First-principles data

With r2SCAN, we obtain for the (010) surface of NaSrAlTiO5 (C2) a surface energy of 1.23 J/m2. With r2SCAN, we obtain for the (10-11) face of alpha-Sn4Ir a surface energy of 0.68 J/m2. Calculations on the (111) surface of MgZnBr4 (Cmcm) with r2SCAN yield a surface energy of 0.14 J/m2. With r2SCAN, we obtain for the (100) face of orthorhombic MgSiAs2 (Pna21) a surface energy of 0.66 J/m2. Calculations on the (001) surface of LuZrCdTl5 (P4mm) with r2SCAN yield a surface energy of 0.24 J/m2. Calculations on the (211) face of cubic Si15C16P (I-43m) with r2SCAN yield a surface energy of 3.53 J/m2. Calculations on the (110) face of cubic SnCu2Li (Fm-3m) with r2SCAN yield a surface energy of 0.79 J/m2. Calculations on the (100) face of tetragonal AlZn2Hf (P4/mmm) with PBEsol yield a surface energy of 2.00 J/m2. Calculations on the (11-1) face of monoclinic Tl4SiS4 (Cc) with r2SCAN yield a surface energy of 0.10 J/m2. Calculations on the (110) face of triclinic BF15C2Se (P1) with r2SCAN+D4 yield a surface energy of 0.07 J/m2. Calculations on the (101) surface of AgInTeSe (I212121) with r2SCAN yield a surface energy of 0.28 J/m2. With r2SCAN+rVV10, we obtain for the (101) face of tetragonal GaHg2CuTe4 (I-4) a surface energy of 0.46 J/m2. With r2SCAN, we obtain for the (112) surface of Ba2BiO4 (I4/mmm) a surface energy of 0.53 J/m2. With r2SCAN+rVV10, we obtain for the (10-11) face of rhombohedral ZrBiYO5 (R3m) a surface energy of 0.69 J/m2. With r2SCAN, we obtain for the (01-15) face of rhombohedral Sn4Sb (R-3m) a surface energy of 0.34 J/m2. With r2SCAN, we obtain for the (122) face of orthorhombic Co3Mn2VGe2P (Amm2) a surface energy of 1.71 J/m2. With r2SCAN, we obtain for the (100) face of tetragonal Sm2SrSe4 (I-42d) (remark: may be polar) a surface energy of 0.83 J/m2. With r2SCAN, we obtain for the (211) face of cubic Be3ZnTe4 (I-43m) a surface energy of 0.67 J/m2. Calculations on the (201) face of cubic TlRbCsAsTe3 (P213) with r2SCAN+rVV10 yield a surface energy of 0.30 J/m2. With r2SCAN, we obtain for the (101) face of triclinic Ti5Zr3Bi8O28 (P1) a surface energy of 0.83 J/m2. With r2SCAN, we obtain for the (311) face of cubic Ni2BaP8 (Fm-3m) (no spin) (remark: perhaps lowered by a distortion) a surface energy of 0.30 J/m2. With r2SCAN, we obtain for the (110) surface of Ca3Ga2Si3O12 (Ia-3d) a surface energy of 1.72 J/m2. Calculations on the (10-11) face of rhombohedral In7Cu3TlTe12I (R3) with r2SCAN+rVV10 (remark: may be polar) yield a surface energy of 0.44 J/m2. Calculations on the (001) face of monoclinic Ti2Zr (C2/m) with r2SCAN yield a surface energy of 1.82 J/m2.